DFT results

| formula | symmetry | method | calculated band gap [eV] |
|---|---|---|---|
| BaMgHfTiO6 | F-43m | GGA-PBE | 1.55 |